First-principles data

Q: What does rev-vdW-DF2 give for BHN(C(CH$_3$)(NCH$_3$))(CH$_3$) adsorbed on the Cu(111) surface?
A: The nearest-neighbour B_ads–Cu_surf distance is 2.06 Å, the nearest-neighbour H_ads–Cu_surf distance is 1.70 Å, the nearest-neighbour N_ads–Cu_surf distance is 2.05 Å, the B–H bond length in the adsorbate is 1.29 Å, the B–N bond length in the adsorbate is 1.46 Å and the longest nitrogen-carbon bond length in the adsorbate is 1.48 Å.